| Compound | Symmetry | Method | net magnetic moment μ [Bohr magnetons per atom] |
|---|---|---|---|
| Sc2TiN3 | Immm | r²SCAN | 0.00 |
| TaS | P-6m2 | r²SCAN | 0.00 |